Relaxed structures from a DFT study of the reaction AlH(CH3)2* → AlH(CH3)* + CH3* on Al-terminated Al3Ta(110) precovered with 7.2 Br per nm²

They can include metastable forms and reference structures, such as a clean host or a free molecule. Learned potentials proposed many of the starting structures, and made any amorphous part.

A slab (Al66Br10Ta18), relaxed in rev-vdW-DF2 with the first 48 atoms held:
94
Lattice="10.8783 0 0 -2.7196 12.8247 0 0 0 27.5" pbc="T T F"
Al 1.36 2.138 6
Al 4.079 2.138 6
Al 6.799 2.138 6
Al 9.518 2.138 6
Al -1.36 6.412 6
Al 1.36 6.412 6
Al 4.079 6.412 6
Al 6.799 6.412 6
Al -1.36 10.687 6
Al 1.36 10.687 6
Al 4.079 10.687 6
Al 6.799 10.687 6
Al 0 0 7.36
Ta 2.72 0 7.36
Al 5.439 0 7.36
Ta 8.159 0 7.36
Ta 0 4.275 7.36
Al 2.72 4.275 7.36
Ta 5.439 4.275 7.36
Al 8.159 4.275 7.36
Al 0 8.55 7.36
Ta 2.72 8.55 7.36
Al 5.439 8.55 7.36
Ta 8.159 8.55 7.36
Al 1.36 2.138 8.72
Al 4.079 2.138 8.72
Al 6.799 2.138 8.72
Al 9.518 2.138 8.72
Al -1.36 6.412 8.72
Al 1.36 6.412 8.72
Al 4.079 6.412 8.72
Al 6.799 6.412 8.72
Al -1.36 10.687 8.72
Al 1.36 10.687 8.72
Al 4.079 10.687 8.72
Al 6.799 10.687 8.72
Ta 0 0 10.079
Al 2.72 0 10.079
Ta 5.439 0 10.079
Al 8.159 0 10.079
Al 0 4.275 10.079
Ta 2.72 4.275 10.079
Al 5.439 4.275 10.079
Ta 8.159 4.275 10.079
Ta 0 8.55 10.079
Al 2.72 8.55 10.079
Ta 5.439 8.55 10.079
Al 8.159 8.55 10.079
Al 4.072 2.128 11.411
Al 6.813 2.144 11.428
Al 1.33 6.404 11.4
Al 4.042 6.392 11.407
Al 6.775 6.411 11.416
Al 9.498 6.412 11.408
Al -1.346 10.683 11.428
Al 6.79 10.697 11.408
Al 9.547 2.171 11.458
Al 1.39 10.658 11.453
Al 1.355 2.154 11.595
Al 4.078 10.671 11.603
Ta 5.408 4.275 12.735
Ta 2.674 8.464 12.734
Ta 8.125 8.553 12.69
Ta 8.189 0.037 12.796
Ta -0.049 4.359 12.779
Ta 0.03 12.792 12.797
Al 2.696 4.294 12.877
Al 8.129 4.312 12.938
Al 5.422 8.536 12.931
Al -0.035 8.554 12.938
Al 0.028 0.027 12.989
Al 2.747 12.793 12.98
Al 4.052 2.169 14.078
Al 6.71 2.219 14.135
Al 1.336 6.441 14.113
Al 4.077 6.358 14.12
Al 6.755 6.417 14.133
Al 9.472 6.477 14.122
Al -1.458 10.595 14.134
Al 6.779 10.652 14.069
Al 9.381 2.093 14.17
Al 1.21 10.734 14.155
Al 1.923 0.768 15.211
Br 0.397 3.172 15.237
Br 3.109 9.657 15.197
Al 4.623 12 15.203
Br 7.937 2.714 16.232
Br -0.234 9.946 16.209
Br 2.66 6.08 16.254
Br 8.121 6.433 16.283
Br 3.541 2.298 16.486
Br 6.237 10.395 16.459
Br 0.588 0.144 16.994
Br 3.335 12.58 17.037
